Calculated properties

DFT-HSE06 gives ZnHfN2 (space group Fdd2) a threshold energy for strong absorption (10 per micrometer) of 4.611 eV, a reflectivity R(λ = 589 nm) of 17.12 %, an index of refraction at 589 nm of 2.412, an imaginary part of the refractive index at 589 nm of 0.000, an index of refraction at 193 nm of 2.724 and an imaginary part of the refractive index at 193 nm of 1.536. DFT-HSE06 predicts that the (1 1 0) surface of pyrite-type PdN2 (thickness t = 3.4 Å) has a calculated minimum direct energy gap of 1.406 eV. DFT-HSE06 gives the (1 1 0) surface of SrPt2In3 (space group Cmcm) (thickness t = 20.2 Å) (remark: doubtful: it includes the strain energy of another functional's geometry) a surface energy per unit area of 0.8 J m⁻². DFT-r2SCAN predicts that L21 FeCo2Ge (remark: doubtful) has a spin polarization ratio near the Fermi energy of 23.80 %. DFT-PBEsol gives SmNi4Sn2 (space group I4/mcm) a mean atomic volume of 16 Å3/atom. BEEF-vdW gives a (001) surface slab of MoCoNi2 (thickness ≈ 8 Å, indexed as {0001} in the underlying hexagonal cell, Ir substituted for the outermost Co) a WF of 5.4 eV. DFT-HSE06 predicts that the (1 0 0) surface of CaAg2Zn2 (space group I4/mmm) (thickness t = 6.3 Å) (remark: doubtful: it includes the strain energy of another functional's geometry) has a surface energy per unit area of 0.8 J m⁻². DFT-PBEsol gives a neutral Hf vacancy (14-fold site) in Hf6IrSb2 (space group P31m) (27-atom cell) a density of electronic states g(E) within roughly 0.4 eV on either side of the Fermi level of 0.687 states/eV per atom. DFT-HSE06 gives Hg-site Au (AuHg) in Hg3AsS4Br (space group P6_3mc) (site fraction 1/12) (remark: doubtful: it includes the strain energy of another functional's geometry) a substitution energy of 1.7 eV. r2SCAN+D3(BJ) gives Ba-site Lu (LuBa) (6-fold site) in palmierite-type Ba3Nb2O8 (space group R-3m) (site fraction 1/12) a substitution energy of 2.0 eV. DFT-HSE06 gives the (001) surface of Cs2MnSnTe4 (space group Fddd) (6.3 Å film) a calculated bandgap of 1.9 eV. GAM predicts that spinel ZnGa2O4 has a calculated largest gap near EF of 2.402 eV and a calculated gap between the highest occupied and lowest unoccupied levels of 2.402 eV. DFT-HSE06 gives the (0 0 1) surface of Ag4Al7 (space group C2/m) (thickness t = 6.6 Å) (remark: doubtful: it includes the strain energy of another functional's geometry) a surface energy per unit area of 1.0 J m⁻². PET-MAD-S 1.6 (machine-learned potential) predicts that IrAg2Zn8 (space group Immm) has a polycrystalline shear modulus in the Voigt-Reuss-Hill approximation of 25.13 GPa, a VRH Young's modulus of 69.87 GPa, a Poisson's ratio νH in the Hill approximation of 0.390, a vL (polycrystal) of 3.825 km s⁻¹, a speed of sound (shear waves, polycrystal) of 1.625 km s⁻¹ and a θD from the mean sound velocity of 222.9 K. DFT-HSE06 gives a (010) surface slab of CaPb2Te3 (thickness ≈ 10 Å, Ba substituted for the outermost Ca) a calculated bandgap of 1.5 eV. DFT (LDA) predicts that Ti2RhSi2 (space group P4/mbm) has a density of electronic states g(E) within roughly 0.4 eV on either side of the Fermi level of 0.594 states/eV per atom.